DFT results

Crystal & Symmetry & Case & experiment & Method & Computed E$_{g}$^dir [eV] \\
\hline
chalcopyrite CdGeP$_{2}$ & - & - & band gap 1.8 eV & DFT-HSE06 & 1.703 \\
Zn$_{3}$Al$_{2}$S$_{5}$Se & R3 & (0001) biaxial strain, ε = -1% & - & r2SCAN+D3(BJ) & 3.032 \\